InGaF4 in C2/c was studied in r2SCAN, where its EFG Vzz (In) equals -4.71 ×10²¹ V/m², its In quadrupolar asymmetry parameter ηQ equals 0.27, its magnitude of the In quadrupole coupling constant equals 87.9 MHz, its highest zero-field quadrupole resonance frequency of the In nuclei equals 14.6 MHz, its EFG Vzz (Ga) equals -6.34 ×10²¹ V/m² and its Ga quadrupolar asymmetry parameter ηQ equals 0.04.
Y2PS in P4/mmm was studied in r2SCAN, where its EFG Vzz (P) equals 0.39 ×10²¹ V/m², its P quadrupolar asymmetry parameter ηQ equals 0.00, its EFG Vzz (S) equals -0.83 ×10²¹ V/m², its S quadrupolar asymmetry parameter ηQ equals 0.00, its magnitude of the S quadrupole coupling constant equals 1.39 MHz and its highest zero-field quadrupole resonance frequency of the S nuclei equals 0.696 MHz.
Within r2SCAN+rVV10, Ag2PbCl4 in C2/m is found to have an EFG Vzz (Ag) of 7.89 ×10²¹ V/m², an Ag quadrupolar asymmetry parameter ηQ of 0.41, an EFG Vzz (Pb) of 10.1 ×10²¹ V/m² and a Pb quadrupolar asymmetry parameter ηQ of 0.58.
Within r2SCAN, Mg2NiRhP2 in Ibam is found to have an EFG Vzz (Mg) of -1.47 ×10²¹ V/m², a Mg quadrupolar asymmetry parameter ηQ of 0.19, a magnitude of the Mg quadrupole coupling constant of 7.07 MHz, a highest zero-field quadrupole resonance frequency of the Mg nuclei of 2.11 MHz, an EFG Vzz (Ni) of -2.21 ×10²¹ V/m² and a Ni quadrupolar asymmetry parameter ηQ of 0.89.